First-principles data

[r²SCAN+rVV10] In4SbAsP2 (space group C2, #5): formation energy = -0.30 eV per atom
[r²SCAN+rVV10] MgIn10Se16 (space group P-4m2, #115): volume = 26.5 Å³ per atom